DFT results

Crystal & Symmetry & Theory & Result \\
\hline
Sr$_2$PdAg$_3$Ga$_4$ & #115 & DFT-r2SCAN & shortest Ag–Ga bond length 2.57 angstrom; shortest Pd–Ga bond length 2.57 angstrom; shortest Sr–Ag bond length 3.37 angstrom \\
EuNi9Ge4 & I4/mcm & DFT-r2SCAN & shortest Ni–Ge bond length 2.36 angstrom; nearest-neighbour Ni–Ni distance 2.39 angstrom; shortest Eu–Ni bond length 3.23 angstrom \\
TaMn$_8$Ru$_3$ & #156 & DFT-r2SCAN & nearest-neighbour Mn–Mn distance 2.31 angstrom; shortest Mn–Ru bond length 2.75 angstrom; shortest Ta–Ru bond length 2.76 angstrom \\
Y$_4$ZrSb$_5$ & #139 & r²SCAN+rVV10 & shortest Zr–Sb bond length 2.95 angstrom; shortest Y–Sb bond length 3.03 angstrom \\